Simulation summary

Task: estimate the r²SCAN+rVV10 result for C5H7ClNO4PZn (space group #14).
Answer: mean Bader effective charge QB of N -1.37 e, mean Bader effective charge QB of H 0.27 e, mean Bader effective charge QB of Zn 1.35 e, mean Bader effective charge QB of C 0.20 e, mean Bader effective charge QB of P 3.88 e and mean Bader effective charge QB of O -1.51 e

Q: What does r2SCAN meta-GGA give for Ca3HfZr2N6 (space group #12)?
A: The cohesive energy with SOC is 6.13 eV/atom.

Q: What does r²SCAN+rVV10 give for TlHBr (space group #71)?
A: The CB effective mass mn* within the layers is 0.34 mₑ, the electron DOS effective mass is 1.1 mₑ, the NC (300 K) is 2.8e+19 per cm³, the energy separation to the next conduction band is 0.58 eV, the hole effective mass is 0.73 mₑ and the in-plane hole effective mass m*h,∥ is 0.49 mₑ.

Q: What does r2SCAN meta-GGA give for sillenite Bi12GaO20?
A: The V/N is 15.7 A^3/atom.

Task: estimate the r2SCAN meta-GGA result for Ca2NiIrSn4 (space group #38).
Answer: unscreened plasma frequency 4.08 eV, rms Fermi velocity ⟨v_F²⟩^(1/2) 6.09 ×10⁵ m/s, interconnect figure of merit ρλ 18.9 ×10⁻¹⁶ Ω m², lowest free-carrier plasma energy 3.63 eV, ωp,max 4.33 eV and product of bulk resistivity and mean free path (ρ0λ) along the optimal axis 15.9 ×10⁻¹⁶ Ω m²

Q: What does r2SCAN meta-GGA give for MoRu3Ga2 (space group P4/mmm)?
A: The unscreened Drude plasma energy is 5.55 eV, the minimum Drude plasma frequency over polarization directions is 3.66 eV, the lowest plasmon frequency is 23.14 eV, the solar energy absorption of an opaque layer is 42 %, the visible transmittance T_vis at a film thickness of 10 nm is 15 % and the hyperbolic spectral bandwidth Δ(ħω) is 0.00 eV.

Task: estimate the r2SCAN meta-GGA result for ScPdCuSn (space group #216).
Answer: density of states at the Fermi energy including spin-orbit interaction 0.35 per eV per atom

Q: What does r²SCAN+rVV10 give for Ho4Te3S4 (space group #12)?
A: The first-neighbor distance r(Ho–S) is 2.66 angstrom, the smallest tellurium–tellurium separation d_min is 2.80 angstrom and the first-neighbor distance r(Ho–Te) is 3.07 angstrom.

Q: What does r²SCAN+rVV10 give for La4BiSb2Te (space group #10)?
A: The CIE 1976 lightness is 67, the colour parameter a* is -1, the b* value is 1 and the CIE 1976 a,b chroma is 1.

Task: estimate the r²SCAN+rVV10 result for K3Pt2S4 (space group #63).
Answer: DOS(EF) 0.41 per eV per atom

Q: What does r²SCAN+rVV10 give for RaGdAgSe3 (space group #63)?
A: The mh* (∥ a) is 0.41 mₑ, the m*h,∥c is 0.99 mₑ and the hole effective mass along [010] is 1.3 mₑ.

Q: What does r2SCAN meta-GGA give for CaMgPdGe2 (space group I-4m2)?
A: The smallest germanium–germanium separation d_min is 2.43 angstrom, the first-neighbor distance r(Mg–Ge) is 2.62 angstrom, the first-neighbor distance r(Pd–Ge) is 2.62 angstrom and the first-neighbor distance r(Ca–Ge) is 3.19 angstrom.

Task: estimate the r²SCAN+rVV10 result for Ag2InAlSe4 (space group #82).
Answer: Al quadrupolar coupling magnitude 0.489 MHz, frequency of the uppermost Al NQR line 0.147 MHz, Vzz at the Se nucleus -13.4 ×10²¹ V/m² and EFG asymmetry parameter η at the Se site 0.97

Q: What does HSE06 hybrid DFT give for PuI2 (space group #186)?
A: The calculated energy band gap is 0.20 eV.

Q: What does r²SCAN shifted to the HSE06 gap give for Na2SiH6 (space group #225)?
A: The direct contribution to the absorption coefficient at 589 nm is 0.00 per μm and the ideal solar cell efficiency η (thickness L = 0.5 μm, direct absorption) is 0.5 %.

Q: What does r2SCAN meta-GGA give for ScCuAu4Al2 (space group #166)?
A: The DOS(EF) is 0.37 per eV per atom.

Task: estimate the r²SCAN+U result for KMn2O4 (space group P-1).
Answer: energy above the ground-state hull 33 meV/atom and crystal density 3.74 g cm⁻³

Task: estimate the r²SCAN+rVV10 result for Rb3Ti3Te11 (space group #14).
Answer: highest spin moment in any atom-centred sphere 0.37 μ_B and energy change from the most favourable altermagnetic order to the most favourable competing order -2.7 meV per magnetic atom

Q: What does r²SCAN+U give for GaCrRuO6 (space group #102)?
A: The Vzz at the Ga nucleus is 1.47 ×10²¹ V/m², the EFG asymmetry parameter η at the Ga site is 0.23, the Ga quadrupolar coupling magnitude is 6.07 MHz, the frequency of the uppermost Ga NQR line is 3.06 MHz, the Vzz at the Cr nucleus is -7.01 ×10²¹ V/m² and the EFG asymmetry parameter η at the Cr site is 0.27.

Q: What does r2SCAN meta-GGA give for Pr3Ag4Sn4 (space group #71)?
A: The incompressibility is 76 GPa.

Task: estimate the r2SCAN meta-GGA result for Ba2PdZn6Ga (space group #166).
Answer: Re(ε) at 633 nm -6.2 and Im(ε) at 633 nm 17

Q: What does r2SCAN meta-GGA give for Y3Ru3Ga8 (space group #71)?
A: The unscreened plasma frequency is 2.90 eV, the rms Fermi velocity ⟨v_F²⟩^(1/2) is 3.73 ×10⁵ m/s, the interconnect figure of merit ρλ is 23.4 ×10⁻¹⁶ Ω m², the lowest free-carrier plasma energy is 2.08 eV, the ωp,max is 3.26 eV and the product of bulk resistivity and mean free path (ρ0λ) along the optimal axis is 18.8 ×10⁻¹⁶ Ω m².

Task: estimate the r2SCAN meta-GGA result for Heusler YPd2Sn.
Answer: 4d-projected local density of states at the Fermi level per eV per yttrium atom 0.53, 4d-projected local density of states at the Fermi level per eV per palladium atom 0.28, 5s-projected local density of states at the Fermi level per eV per tin atom 0.033 and 5p-projected local density of states at the Fermi level per eV per tin atom 0.56

Task: estimate the r2SCAN meta-GGA result for Ta3W2Mo (space group #123).
Answer: Vzz at the W nucleus 0.42 ×10²¹ V/m², EFG asymmetry parameter η at the W site 0.00, Vzz at the Mo nucleus -0.51 ×10²¹ V/m², EFG asymmetry parameter η at the Mo site 0.00, Mo quadrupolar coupling magnitude 0.273 MHz and frequency of the uppermost Mo NQR line 0.082 MHz

Task: estimate the r2SCAN meta-GGA result for Mg2Ag5 (space group #15).
Answer: mean Bader effective charge QB of Mg 1.55 e and mean Bader effective charge QB of Ag -0.62 e

Q: What does r²SCAN+rVV10 give for Pd2N2F3 (space group C2/m)?
A: The effective mass of holes at 2° to the a-axis is 0.64 mₑ, the hole effective mass along [010] is 14 mₑ and the mh at 2° to the (001) plane normal is 36 mₑ.

Q: What does r2SCAN meta-GGA give for La4AuGa (space group #11)?
A: The density of states at the Fermi energy including spin-orbit interaction is 0.95 per eV per atom.

Task: estimate the r²SCAN+rVV10 result for C12H10N2S2Sn (space group #2).
Answer: V/N 11.4 A^3/atom

Q: What does r2SCAN meta-GGA give for CuSc5S4 (space group #12)?
A: The volume-normalized absorption cross section of a small nanosphere in water (400–700 nm) is 35 μm²/μm³ and the volume-normalized absorption cross section of a small nanosphere in water (700–1350 nm) is 6.9 μm²/μm³.

Q: What does r2SCAN meta-GGA give for ZrRuPdGa (space group I-4m2)?
A: The unscreened Drude plasma energy is 4.65 eV, the minimum Drude plasma frequency over polarization directions is 1.72 eV, the lowest plasmon frequency is 14.39 eV, the solar energy absorption of an opaque layer is 44 %, the visible transmittance T_vis at a film thickness of 10 nm is 20 % and the hyperbolic spectral bandwidth Δ(ħω) is 0.29 eV.

Q: What does r2SCAN meta-GGA give for RbNaSnF6 (space group #163)?
A: The Na quadrupolar coupling magnitude is 1.44 MHz, the frequency of the uppermost Na NQR line is 0.718 MHz, the Vzz at the Sn nucleus is 1.66 ×10²¹ V/m², the EFG asymmetry parameter η at the Sn site is 0.00, the Vzz at the F nucleus is 10.7 ×10²¹ V/m² and the EFG asymmetry parameter η at the F site is 0.07.

Task: estimate the r2SCAN meta-GGA result for BaCa2Mg2Sn2 (space group #166).
Answer: density of states at the Fermi energy including spin-orbit interaction 0.20 per eV per atom